Simulation summary

r2SCAN meta-GGA predicts that calcite LuBO3 (space group R-3c) has an E_f of -3.32 eV per atom.
r2SCAN meta-GGA predicts that Ta4WC5 (space group R-3m) has an E_f of -0.49 eV per atom.